Within MS1, a Pb(Ga) center (site 2 of 2) in Ga₂GeIn₂Te₅ (space group Cm) (1 out of 6) (remark: doubtful: it includes the strain energy of another functional's geometry) is found to have an energy of substitution of -0.14 eV.
A (001) film of ScSe2 (about 10 Å thick) was studied in HSE06 hybrid DFT, where its theoretical smallest direct gap equals 2.043 eV.
Within DFT (PBEsol), a (001) slab of EuH₂ (europium dihydride) (space group Pnma) (t_film = 13.8 Å) is found to have a distance between the top and bottom atomic planes of the slab of 12.31 Å and a minimum interatomic distance of 2.272 Å.
Within DFT-LDA, a Cu(Mg) (q = 0) center in KMgCuS₂ (potassium magnesium copper sulfide) (space group P2/c) (40-atom host supercell, chemical potentials taken from the elemental phases) (remark: doubtful: it includes the strain energy of another functional's geometry) is found to have a formation enthalpy of 3.06 eV.
Within DFT (PBEsol), a Te(Cd) (q = 0) center (site 2 of 2) in BeCd₂Zn₅Te₈ (beryllium cadmium zinc telluride) (space group R3m) (48-atom host supercell, chemical potentials taken from the elemental phases) is found to have a formation enthalpy of 2.59 eV.
δ-Al₃Pd₂ was studied in optB88-vdW, where its electronic density of states near the Fermi level (within about 0.4 eV) equals 0.238 states/eV per atom.
Ge₂Hf₃Ru₃Si (space group P6̄2m) was studied in HSE06 hybrid DFT, where its electronic density of states near the Fermi level (within about 0.4 eV) equals 0.300 states/eV per atom.
Within r2SCAN meta-GGA, CePd2Al3In5 (space group Cm) is found to have a theoretical electronic band gap of 0.00 eV.
A (100) slab of ScNiC₂ (scandium nickel carbide) (space group P4/nmm) (t_film = 8.3 Å) was studied in DFT (PBEsol), where its theoretical electronic band gap equals 0.00 eV.
Within HISS, a slab model of the (101) surface of V-Pd-Cu compound VPd₃Cu₂ (t_film ≈ 13 Å, surface ∥ parent {301}_tet, Au replacing the outermost Cu) is found to have an electronic density of states near the Fermi level (within about 0.2 eV) of 0.370 states/eV per atom.
Cd substituting for Ag in Rb5AgO2Te (space group P4/mmm) (1 in 4) was studied in DD-PBE0, where its theoretical widest DOS gap near the Fermi level EF equals 1.994 eV, its net spin magnetisation per cell equals 1 μB and its largest on-site spin moment equals 0.065 μB.
Within DFT-LDA, Br₂I₄Rb₂Tc (space group C2/m) is found to have an electronic density of states near the Fermi level (within about 0.2 eV) of 1.330 states/eV per atom.
Within r2SCAN+SOC, the Hf-Ti-Ga compound HfTi₂Ga₂ (space group P4/mbm) is found to have an atomic volume of 17.1 Å³/atom.
Within HSE06 hybrid DFT, a V(La) (q = 0) center (next to 12 Al, 1 La and 3 Sr) in Sr-La-Al compound SrLa₃Al₈ (space group Cm) (36-atom host supercell, chemical potentials taken from the elemental phases) (remark: doubtful: it includes the strain energy of another functional's geometry) is found to have a formation enthalpy of 2.18 eV.
A Heᵢ (q = 0) center in Al₂CO (aluminium monoxycarbide) (space group I4̄2d) (32-atom host supercell, chemical potentials taken from the elemental phases) was studied in SCAN (remark: doubtful: it includes the strain energy of another functional's geometry), where its formation enthalpy equals 2.35 eV.
A V(Te) (q = 0) center (site 1 of 3) in SbSc₅Te₅ (space group P1̄) (33-atom host supercell, chemical potentials taken from the elemental phases) was studied in DFT (PBEsol), where its formation enthalpy equals 3.39 eV.